Calculations on the point defect Ti_Ag in chalcopyrite AlAgS2 (on 1 of 10 sublattice sites) with r2SCAN+D3(BJ)-ATM yield a net spin moment of the cell of 2.926 μB and a largest spin moment on one atom of 1.783 μB.

With HISS, we obtain for the point defect Sb_V in 1T-VTe2 in P-3m1 (on 1 of 9 sublattice sites) a net spin moment of the cell of 11.86 μB and a largest spin moment on one atom of 2.026 μB.

Calculations on the point defect Sr_Pb in β-PbO2 in P42/mnm (on 1 of 8 sublattice sites) with DFT-PBEsol (remark: doubtful: the moment doesn't fit the electron count, so bands are partly filled on this k-mesh) yield a net spin moment of the cell of 1.299 μB and a largest spin moment on one atom of 0.196 μB.

Calculations on the point defect Au_Mn in HMnNiO3 in Cmc21 (on 1 of 4 sublattice sites) with r2SCAN-L yield a net spin moment of the cell of 4 μB and a largest spin moment on one atom of 3.571 μB.